{"formula": "V_Ga near the interface of Al2O3 on Ga-terminated GaAs(001)", "case": "IF 1, upper cation-terminated (001) GaAs face against Al2O3, depth 3.2 Å in GaAs, NN: 4 As", "xc": "HSE06", "remark": "one site in one model; the defect moves or rebonds away from this site; this method missed its lab check", "isotropic As-75 hyperfine coupling of the atom with the most spin (charge state +2) [MHz]": 666.2}
{"formula": "V_Ga near the interface of an Al2O3 layer on the As-terminated In0.5Ga0.5As(001) surface", "case": "at 2.4 Å into In0.5Ga0.5As off interface 1, the As-terminated In0.5Ga0.5As (001) upper face bordering Al2O3, with bonds to 4 As", "xc": "HSE06", "remark": "one site in one model; this method missed its lab check", "isotropic As-75 hyperfine coupling of the atom with the most spin (charge state 0) [MHz]": 186.6}
{"formula": "As_Ga substitutional defect near the HfO2/GaAs(110) interface", "case": "depth 1.1 Å into GaAs from interface 2 (bottom GaAs(110)/HfO2 interface), bonded to 3 As and 1 O", "xc": "HSE06", "remark": "one site in one model; this method missed its lab check", "isotropic As-75 hyperfine coupling of the atom with the most spin (charge state +1) [MHz]": 1162.8}
{"formula": "Si4O5N2 on Si(001)", "case": "Si dangling bond (backed by three Si, a model of the Pb1 centre) with As in place of the Si near the interface, in the silicon, 1.1 Å away from interface 2", "xc": "HSE06", "remark": "one site in one model; this method missed its lab check", "isotropic As-75 hyperfine coupling of the atom with the most spin (charge state +1) [MHz]": -4.2}
{"formula": "Si dangling bond (backed by one Ge, one O and one Si) with As in place of the Si near the interface of HfO2/SiO2 on Si0.5Ge0.5(001) strained to Si", "case": "Si0.5Ge0.5 side, 0.6 Å from interface 1, i.e. the upper (001) face of Si0.5Ge0.5 meeting SiO2", "xc": "HSE06", "remark": "one site in one model; this method missed its lab check", "isotropic As-75 hyperfine coupling of the atom with the most spin (charge state -1) [MHz]": 13.6}